YTlGeBr6 [P312], (11-20) surface, 7.2 Å film by LDA => ionization potential 7.04 eV
Ag2Na2Se4Th [C2/m, No. 12], (001) surface, 6.9 Å film by HISS => ionization potential 4.54 eV
SSb4SeTe4 [Cm, No. 8], 2D form, 2 layers by HSE06@PBE (remark: doubtful) => ionization potential 4.53 eV
ordered Sn0.2Ge0.8Te [Cm, No. 8], (010) surface, 6.3 Å film by HSE06@PBE => ionization potential 4.77 eV
MgTi3O6 [R-3], (11-20) surface, 5.2 Å film by r2SCAN => ionization potential 4.15 eV
Br6GeMn2 [C2/m, No. 12], 2D form, 1 layer by HISS => ionization potential 7.28 eV
Cd3S3SeZn [Cm, No. 8], (010) surface, 8.1 Å film by r2SCAN => ionization potential 6.31 eV
LaPSZn [R-3m, No. 166], (11-20) surface, 6.5 Å film by HSE06 => ionization potential 4.59 eV